Simulation summary

MoP (P-6m2, No. 187), Ga impurity, element-rich limits at μ_i = μ_i(pure element) or where a vacancy formation energy reaches zero, other compounds neglected by optB86b-vdW on r²SCAN geometries (remark: the same calculation in r2SCAN missed its lab check) → Q (V_P mechanism, equilibrium, Mo-rich, from the most stable site) 3.67 eV, activation energy for P-vacancy-mediated diffusion at equilibrium under P-rich conditions, referenced to the most stable site 5.05 eV